Computed values

With r2SCAN+rVV10, we obtain for silver copper aluminum sulfide (AgCuAl2S4) (space group I-42m, no. 121) a magnetic moment per atom of 0.00 Bohr magnetons per atom.
Calculations on WC-type VN (space group P-6m2) with r2SCAN yield a shear elastic modulus of 279 GPa and an E-modulus of 664 GPa. In experiments on VN (NaCl type, Fm-3m), the shear modulus is 142 GPa and the Young's modulus is 357 GPa.
Calculations on the (021) face of potassium palladium antimonide (KPd5Sb3) (space group Cmcm, no. 63) with r2SCAN yield an E_vac − E_F of 3.74 eV.
Calculations on 12R-Ba4ZrRu3O12 with r2SCAN yield a B_0 of 132 GPa.
Calculations on a fcc lanthanum(110) slab (space group Fm-3m, no. 225) with r2SCAN yield an E_vac − E_F of 2.93 eV. As measured, La (α, hexagonal, P63/mmc) has a work function of 3.5 eV.
With r2SCAN, we obtain for titanium cobalt germanide (TiCo4Ge3) (space group P4/mmm, no. 123) a shear elastic modulus of 58 GPa and an E-modulus of 158 GPa.
With r2SCAN+rVV10, we obtain for lanthanum indium telluride (La3InTe6) (space group Cmc21, no. 36) a B_0 of 39 GPa.
With r2SCANh, we obtain for bismuth indium oxide (BiInO4) (space group P2/c, no. 13) a calculated smallest valence-to-conduction band separation at the same k-point of 1.08 eV, a calculated band-gap energy (incl. SOC) of 1.11 eV, a mass per unit volume of 8.33 g cm⁻³ and an energy above the convex hull of competing phases of 33 meV per atom.
With HSE06, we obtain for monocalcium aluminate (space group P21, no. 4) a calculated E_g of 6.02 eV.
Calculations on HoNiAl intermetallic (space group P-62m, no. 189) with r2SCAN yield a ΔH_f of -0.62 eV atom⁻¹.
With r2SCAN, we obtain for the (01-12) face of Ti3Ir3Al2 intermetallic (space group R-3m, no. 166) a surface energy per unit area of 1.42 J m-2.
With RPBE, we obtain for a ScSbS3(001) slab (space group Pnma, no. 62) a RPBE-calculated hydrogen adsorption energy ΔE_H* of 1.04 eV.
With r2SCAN+rVV10, we obtain for Cd2Sb3Br (space group C2/c, no. 15) a mass per unit volume of 5.76 g cm⁻³, an energy above the convex hull of competing phases of 19 meV per atom and a cohesive energy of 2.35 eV atom⁻¹.
With r2SCAN+U, we obtain for strontium copper tin oxide (Sr7Cu8SnO16) (space group Cm, no. 8) an average volume per atom of 13.2 Å³ per atom.
Calculations on TaCu (space group P4/nmm) with r2SCAN+rVV10 yield a mass per unit volume of 13.67 g cm⁻³, an energy above the convex hull of competing phases of 150 meV per atom, a cohesive energy of 6.09 eV atom⁻¹ and an electronic density of states at the Fermi level N(E_F) of 0.97 per eV per atom.
Calculations on zinc indium tin antimonide (ZnIn2SnSb4) (space group I-42m, no. 121) with HSE06 with spin-orbit coupling yield a minimum direct gap minus fundamental gap from HSE06 with spin-orbit coupling of 0.00 eV and a HSE06 band gap reduction due to spin-orbit coupling of 0.26 eV.